| formula | case | functional | remark | result |
|---|---|---|---|---|
| As-doped Σ3 (111)[1-10] symmetric tilt grain boundary in bcc Mo | one solute per 0.69 nm² of boundary area | r2SCAN | not checked against measurements | solute energy at the most stable free-surface site on either side of the fracture, relative to substitutional solution in bulk Mo (negative = segregates) -2.87 eV |
| Zn at the coincidence interface of Mo(110) with Ta-terminated WC-type TaN(0001) | one solute atom per 1.05 nm², matched at 15:14 surface cells, rotated by 0.4°, TaN strained by 1.4% and -0.7% | r2SCAN | not checked against measurements; an idealized interface, with no sites tried inside the TaN; the host has moments that may be an artifact | surface segregation energy E_seg^surf relative to substitution in bulk Mo, solute on the Mo fracture surface (negative if bound) -1.04 eV |